Simulation summary

| formula | symmetry | system | theory | remark | result |
|---|---|---|---|---|---|
| SiH2CH3 on the Si-terminated tetragonal MoSi2(112) surface at an initial Cl coverage of 8.1 atoms/nm² | - | surface cell area 1.24 nm² | r²SCAN+rVV10//rev-vdW-DF2 | the same calculation in rev-vdW-DF2 missed its lab check on clean surfaces; the surface itself rearranges; the layer rearranges into a higher form than its reference, and a lower one may exist; an adsorbed state may be short-lived; the layer has a lower arrangement that the search missed; may include a further rebuilding of the surface | E_f [CH4(g)/SiH4(g)/H2(g) reference] 0.60 eV; adsorption energy difference from the bare surface (positive if weaker) 1.26 eV |
| Si(111):H with a single H on every topmost Si atom | - | surface Si atom (bonded to 3 Si, and to O of the adsorbate; level with the adsorbate-free surface's top heavy atom) beside reacted CF3COOH (turned into C2H2F3O2 (with H from the slab, on Si)), at a coverage of 0.87/nm² | r²SCAN+rVV10 | other products may be lower | smallest bond length d(Si–Si) 2.34 Å; max. Si-Si bond distance 2.35 Å; substrate–adsorbate bond distance d(Si–O) 1.68 Å |
| sapphire (alumina) | - | complex formed by a La-for-Al substitution and a La-for-Al substitution, charge +1, spin 1/2, about C1 symmetry, nucleus: O with 2 Al at 1.88 to 1.94 Å and 2 La at 2.20 to 2.41 Å, 2.16 Å from the atom with the most spin | DD-PBE0 on HSE06 geometries | - | ¹⁷O hyperfine coupling (Axx + Ayy + Azz)/3 -74.9 MHz; ¹⁷O dipolar hyperfine coupling T (A∥ = a_iso + 2T) -67.0 MHz; nuclear quadrupole coupling constant of ¹⁷O -6.56 MHz; spin density integrated over the atom's Voronoi cell 0.394 electrons |
| aqueous hydrolysis of the germanium model compound GeH2(GeH3)-GeH3 at the Ge-Ge bond | - | model with 6 extra explicit waters, reacting directly in pure water without forming an adduct | LC-ωPBE-D3(BJ)/SMD//B3LYP-D4 | this method missed its lab check | ΔG of the reactant complex vs. separated reactants (25 °C) 14.7 kJ mol⁻¹; Gibbs free energy change from the separated reactants to the bond-cleaved intermediate bearing a new group on the central atom at 25 °C 171.5 kJ mol⁻¹; ΔG(separated reactants → product complex) at 25 °C 40.2 kJ mol⁻¹ |
| β-Si3N4(10-10) with 4.5 NH2 and 4.5 NH per nm², in which F has replaced 3.0 NH2 per nm² | - | 1.32 nm² surface cell | r²SCAN+rVV10 | - | surface-modification-induced change in vacuum level relative to the electrostatic potential at the slab center 0.96 eV |
| gallium nitride | - | Au-for-Ga substitution, charge +1, spin 3/2, about C3v symmetry, nucleus: N with 3 Ga at 1.95 to 1.96 Å and 1 Au at 2.12 Å, 2.12 Å from the atom with the most spin, mean of 4 alike | hybrid DFT (HSE06) | - | ¹⁴N isotropic hyperfine coupling constant 8.47 MHz; ¹⁴N dipolar HFCC A_dip (A∥ = A_iso + 2A_dip) 6.08 MHz; ¹⁴N quadrupole coupling constant e²qQ/h 2.97 MHz; asymmetry of the EFG tensor 0.01; spin density integrated over the atom's Voronoi cell 0.459 electrons; s-orbital spin population in the atom's PAW sphere 0.015 electrons |
| rock-salt PbSe | Fm-3m | interstitial Si, with the pure elements as reservoirs | rev-vdW-DF2 with HSE06 band edges | a lower state may be missing; not checked against measurements | energy of defect formation with the Fermi level at the gap centre 1.98 eV; ground-state defect charge for EF − EV = Eg/2 4 e |
| copper | Fm-3m, cubic | Zr-S pair (Zr on Cu's site and S on Cu's site), periodic simulation cell of 108 sites | PBEsol on rescaled r²SCAN geometries | the same calculation in r2SCAN missed its lab check on indium's pairs in Cu and Ag | E_bind for the most energetically favourable geometry found (positive if bound) 0.466 eV |
| Int2 of Si-Si bond breaking in Si(SiH3)F2-SiH3 by OH⁻ in aqueous solution (cluster model of silicon) | - | no further explicit waters, etchant at 1 mol/L, associative path; at this point: with the bond broken and a new group on the center | ωB97M-V/SMD//B3LYP-D4 | - | intrinsic atomic orbital partial charge on the central silicon atom 1.63 e; IAO partial charge of the leaving silicon atom -0.21 e; Si-O WBO (newly formed bond) 0.85 |
| rhombohedral germanium telluride | - | Al in an interstitial position, under the most favourable growth conditions for the dopant, Δμ_Al = -1.22 eV relative to the elemental phase | r²SCAN+rVV10 with HSE06 band edges | a lower state may be missing; the guest may have taken a host atom's site; not checked against measurements | formation energy at the VBM for charge state -1 2.82 eV; energy of defect formation with the Fermi level at the gap centre 2.46 eV |
| vitreous CaMgSi2O6 | - | reaction Mg-O + NH3 → Mg-NH2 + H-O of one molecule with one Mg-O bond, one 1.96 Å bond picked as representative, attacked Mg with 4 O and leaving O with 1 Si + 1 Mg + 1 Ca at 104°/127° to the bond | r²SCAN+rVV10 | a learned potential made the glass | calculated gamma-point energy gap of the simulation cell before exposure to the molecule 4.42 eV; calculated cell bandgap at the Γ point with the molecule adjacent, prior to reaction 4.48 eV |
| o-hafnium oxide | Pca2_1, orthorhombic | complex formed by a Ti-for-Hf substitution and a vacant O site, charge -1, spin 1/2, on the O site with 4 Hf at a mean 2.18 Å, about C1 symmetry, nucleus: O with 1 Ti at 1.99 Å and 2 Hf at 2.06 to 2.10 Å, 1.99 Å from the atom with the most spin | r²SCAN on HSE06 geometries | the electron may be partly the host's own; in a test radical the isotropic part was over 25% off the all-electron value | ¹⁷O hyperfine coupling (Axx + Ayy + Azz)/3 4.86 MHz; ¹⁷O dipolar hyperfine coupling T (A∥ = a_iso + 2T) -1.24 MHz |
| (101) surface of α-cristobalite SiO2 bearing 2.4 trimethylsiloxy and 2.4 OH groups per square nanometer | - | surface Si atom (bonded to O and 2 C, and to C of the adsorbate; 1.4 Å below the adsorbate-free surface's top heavy atom) beside reacted CH2 (turned into C2H5 (with CH3 from the slab, on Si)), at a coverage of 0.61/nm² | PBEsol ΔSCF on r²SCAN+rVV10 geometries | its lab check passed, but had no case like this; one of several forms of this termination; other products may be lower | Si 2p3/2 BE (vs. E_vac of the adsorbate-free surface, one-point calibration to experiment) 105.51 eV; Si 2p3/2 chemical shift referenced to the substrate's own Si 2p3/2 line -2.07 eV |
| Ti(CH3)Cl3 + AlH(CH3)2 → TiHCl3 + Al(CH3)3 (gas-phase ligand exchange) | - | - | PBE0-D3(BJ)//ωB97X-D3(BJ) | not checked against measurements | ΔH of reaction at 298 K 18.8 kJ mol⁻¹ |
| gaseous HfCl2(NH3)⁻ | - | doublet, in loosely held pieces, anion of: amminedichlorohafnium | ωB97X-D3(BJ) | - | zero-point vibrational energy (ZPVE) 1.016 eV; lowest harmonic vibrational frequency 20 cm^-1; harmonic wavenumber of the highest-frequency mode 3589 cm^-1 |
| cubic yttrium oxide | - | complex formed by a Ge-for-Y substitution and a vacant O site, charge 0, spin 1/2, on the Y site with 6 O at a mean 2.28 Å, about C1 symmetry, nucleus: Y with 5 O at 2.17 to 2.31 Å, 3.71 Å from the atom with the most spin | hybrid DFT (HSE06) | this charge is never the stable one; the isotropic part lacks core polarization | ⁸⁹Y HFC principal value (smallest in magnitude) -19.5 MHz; ⁸⁹Y principal hyperfine coupling constant (intermediate in magnitude) -19.7 MHz; largest-magnitude principal component of A(⁸⁹Y) -27.7 MHz |